Simulation summary

With r2SCAN+D4, we obtain for Sb substituting for Te in Mg2TeCl2 (space group R-3m) (1 in 7) (remark: doubtful: the moment doesn't fit the electron count, so bands are partly filled on this k-mesh) a total magnetic moment per cell of 0.556 μ_B and a highest spin moment of any atom of 0.140 μ_B. Calculations on the point defect Ir_Sr (9-fold site) in n = 2 Ruddlesden–Popper Sr3Ti2O7 (1 of 12 replaced) with r2SCAN+rVV10 yield a total magnetic moment per cell of 1 μ_B and a highest spin moment of any atom of 0.540 μ_B. With rVV10, we obtain for the point defect Cl_S in BSF (space group Amm2) (1 of 8 replaced) (remark: doubtful: the moment doesn't fit the electron count, so bands are partly filled on this k-mesh) a total magnetic moment per cell of 0.558 μ_B and a highest spin moment of any atom of 0.041 μ_B. Calculations on N substituting for O in Cs2PuO2Cl4 (space group C2/m) (12.5% N) with r2SCAN meta-GGA yield a total magnetic moment per cell of 7 μ_B and a highest spin moment of any atom of 2.278 μ_B. Calculations on the point defect Nb_Si (site 3 of 5) in silicon carbide (space group P3m1) (1 of 35 replaced) with BEEF-vdW yield a total magnetic moment per cell of 1.002 μ_B and a highest spin moment of any atom of 0.570 μ_B. Calculations on a neutral In vacancy (site 3 of 3) in Sc2In3Ga3N8 (space group P3m1) (48-atom cell) with r2SCAN+D3(BJ)-ATM yield a total magnetic moment per cell of 3 μ_B and a highest spin moment of any atom of 0.704 μ_B. Calculations on the point defect Ga_Mg in B1 magnesium oxide (dopant: Ga, 12.5%) with MS-PBEl (remark: doubtful) yield a total magnetic moment per cell of 0.453 μ_B and a highest spin moment of any atom of 0.193 μ_B. Calculations on Ga substituting for Ni in L12 MnNi3 (space group Pm-3m) (1 in 24) with DFT (PBEsol) (remark: doubtful) yield a total magnetic moment per cell of 35.54 μ_B. With r2SCAN meta-GGA, we obtain for the point defect Mo_Fe in L12 FePd3 (1 of 8 replaced) (remark: doubtful) a total magnetic moment per cell of 32.69 μ_B. With r2SCAN meta-GGA, we obtain for the point defect Nb_Ti in V2Ti2O7 (space group C2/m) (1 of 6 replaced) a total magnetic moment per cell of 13 μ_B and a highest spin moment of any atom of 1.884 μ_B. With TASK, we obtain for the point defect V_I^{×} (site 2 of 5) in Cs2Hg3I8 (space group Cm) (26-site supercell) a total magnetic moment per cell of 1.002 μ_B and a highest spin moment of any atom of 0.289 μ_B. With r2SCAN meta-GGA, we obtain for the point defect V_P^{×} (site 3 of 7) in ordered In0.875Al0.125P0.875As0.125 (space group Pm) (32-site supercell) (remark: doubtful) a total magnetic moment per cell of 0.444 μ_B and a highest spin moment of any atom of 0.049 μ_B. Calculations on Ge substituting for O (next to 1 Zr) in Ruddlesden-Popper Ba2ZrO4 (space group I4/mmm) (1 in 20) with DFT (PBEsol) yield a total magnetic moment per cell of 2 μ_B and a highest spin moment of any atom of 0.829 μ_B. Calculations on the point defect V_Te^{×} (site 5 of 6) in ordered W0.25Mo0.75S0.5Te1.5 (space group Cm) (24-site supercell) with rev-vdW-DF2 (remark: doubtful) yield a total magnetic moment per cell of 0.198 μ_B and a highest spin moment of any atom of 0.070 μ_B. With r2SCAN meta-GGA, we obtain for NbZn7Se8 (space group Cm) (dopants on nearby sites) a total magnetic moment per cell of 5.929 μ_B. With r2SCAN meta-GGA, we obtain for the point defect P_O (site 1 of 3) in theta-alumina (space group C2/m) (1 of 36 replaced) (remark: doubtful: the cell isn't fully relaxed) a total magnetic moment per cell of 1 μ_B and a highest spin moment of any atom of 0.377 μ_B. Calculations on Co substituting for Mn (site 2 of 3) in VMn3Se6 (space group R3) (1 in 9) with HSE06 hybrid DFT (remark: not the ground state) yield a total magnetic moment per cell of 38.09 μ_B and a highest spin moment of any atom of 4.049 μ_B. With r2SCAN meta-GGA, we obtain for the point defect Sr_Mg in MgVO2 (space group I41/amd) (1 of 8 replaced) a total magnetic moment per cell of 0.000 μ_B and a highest spin moment of any atom of 2.341 μ_B. Calculations on the point defect Co_Ga in TlSe-type In0.5Ga0.5Te (1 of 8 replaced) with optB88-vdW (remark: doubtful: the moment doesn't fit the electron count, so bands are partly filled on this k-mesh) yield a total magnetic moment per cell of 3.174 μ_B and a highest spin moment of any atom of 2.194 μ_B. With BEEF-vdW, we obtain for the point defect Cr_Mn in Li2MnSnSe4 (space group I-4) (1 of 4 replaced) a total magnetic moment per cell of 1 μ_B and a highest spin moment of any atom of 4.253 μ_B. Calculations on V substituting for Sc in wolframite-type ScNbO4 (space group P2/c) (1 in 4) with r2SCAN meta-GGA yield a total magnetic moment per cell of 2 μ_B and a highest spin moment of any atom of 1.613 μ_B. With mBEEF, we obtain for a neutral F vacancy (next to 2 Cu) in CuHgF5 (space group P-1) (28-atom cell) a total magnetic moment per cell of 1 μ_B and a highest spin moment of any atom of 1.089 μ_B. Calculations on the point defect S_N in Ti3InN (space group R-3m) (1 of 7 replaced) with DFT (PBEsol) (remark: doubtful: the moment doesn't fit the electron count, so bands are partly filled on this k-mesh) yield a total magnetic moment per cell of 2.378 μ_B and a highest spin moment of any atom of 0.091 μ_B. With DFT-LDA, we obtain for the point defect Si_N (site 1 of 4) in ordered In0.25Al0.75N (space group P21) (1 of 16 replaced) a total magnetic moment per cell of 1 μ_B and a highest spin moment of any atom of 0.440 μ_B. Calculations on the point defect Bi_Cu (site 1 of 2) in BaCu3O4 (space group Cmmm) (dopant: Bi, 16.7%) with HSE06 hybrid DFT (remark: doubtful) yield a total magnetic moment per cell of 2 μ_B and a highest spin moment of any atom of 0.616 μ_B. Calculations on the point defect Fe_Ir^{×} in Hf2FeIr (space group P4/mmm) (32-site supercell) with DFT-LDA (remark: doubtful) yield a total magnetic moment per cell of 5.717 μ_B. With DFT (PBEsol), we obtain for Mn substituting for Ti (14-fold site) in Ti6CoGa2 (space group P-62m) (8.33% Mn) (remark: doubtful) a total magnetic moment per cell of 0.620 μ_B. Calculations on the point defect V_Cd^{×} in Sc2CdSnO6 (space group R3) (40-site supercell) with r2SCAN meta-GGA yield a total magnetic moment per cell of 2 μ_B and a highest spin moment of any atom of 0.386 μ_B. Calculations on the point defect V_Nb^{×} in NaBa3NbO6 (space group R-3c) (44-site supercell) with EV93 yield a total magnetic moment per cell of 5.002 μ_B and a highest spin moment of any atom of 0.585 μ_B. Calculations on a neutral Si vacancy in Co3Si (space group Pm-3m) (32-atom cell) with r2SCAN meta-GGA (remark: doubtful) yield a total magnetic moment per cell of 36.58 μ_B. With mBEEF, we obtain for the point defect Na_Mg in MgVO3 (space group Cmcm) (1 of 6 replaced) a total magnetic moment per cell of 5 μ_B and a highest spin moment of any atom of 1.010 μ_B. With DFT (PBEsol), we obtain for Cd substituting for Ga (site 2 of 3) in AgInGa4Te8 (space group C2) (12.5% Cd) (remark: doubtful) a total magnetic moment per cell of 0.493 μ_B and a highest spin moment of any atom of 0.046 μ_B.